DFT results

crystal & case & theory & remark & harmonic wavenumber of the lowest mode in the band [1/cm] & harmonic wave number of the uppermost mode in the band [1/cm] \\
\hline
H-covered Si(110) & band of the bend of GeH bonded to three Si (2 modes per cell) at the reacting site before the step H* + H* → H2(g) (at two bonded surface atoms (Si-H and Ge-H)), 1.3 nm² cell & r²SCAN+rVV10 & - & 576 & 582 \\
(101)-oriented alpha-cristobalite SiO$_{2}$ with 4.9 Q3 Si-OH surface sites per nm² & band of the C-C stretch of CH bonded to two C and Hf (2 modes per cell) at the reacting site after the step O-H* + HfCp(NMe2)3 → O-Hf(C5H5)(NMe2)2* + HNMe2, 1.6 nm² cell & r²SCAN+rVV10 & such values missed their lab check in r2SCAN+rVV10; the product may have lower forms & 1389 & 1395 \\